rVV10 gives As2OSe2 (space group C2/m) a lowest optical phonon at the zone centre (negative if imaginary) of -213.4 cm⁻¹. DFT-LDA predicts that VMo (space group P4/nmm) has a lowest optical phonon at the zone centre (negative if imaginary) of 155.1 cm⁻¹. BEEF-vdW predicts that the Mo-Co compound MoCo (space group P4/mmm) (-1% biaxial strain parallel to (001)) has a lowest optical phonon at the zone centre (negative if imaginary) of 174.9 cm⁻¹. DFT (PBEsol) predicts that InGaZnO4 (space group R3m) (+1% biaxial strain in the (0001) plane) has a lowest optical phonon at the zone centre (negative if imaginary) of 89.39 cm⁻¹, a mean lattice thermal conductivity at 300 K of 19.05 W/(m K), a lattice thermal conductivity across the c axis at 300 K of 20.37 W/(m K), a lattice thermal conductivity along the c axis at 300 K of 16.40 W/(m K) and a mean lattice thermal conductivity at 300 K with a single isotope of each element of 19.38 W/(m K). rVV10 predicts that Hf2SSe2Te (space group P3m1) has a lowest optical phonon at the zone centre (negative if imaginary) of 20.81 cm⁻¹. DFT (PBEsol) gives Cs2Li3At5 (space group C2/m) (+3.6% (100) biaxial strain, out-of-plane dimension fixed) a lowest optical phonon at the zone centre (negative if imaginary) of 18.92 cm⁻¹. PET-OMat-S (machine-learned potential) predicts that the scandium bismuth sulfide Sc2BiS4 (space group C2/m) has a lowest optical phonon at the zone centre (negative if imaginary) of -47.62 cm⁻¹. r2SCAN+D3(BJ) gives the aluminum niobium oxide AlNbO4 (space group I-4m2) (initial space group I-4m2) a lowest optical phonon at the zone centre (negative if imaginary) of 176.6 cm⁻¹, a mean electronic relative permittivity of 4.537, a long-wavelength refractive index (mean over directions) of 2.130 and a birefringence (extraordinary less ordinary index) of 0.009.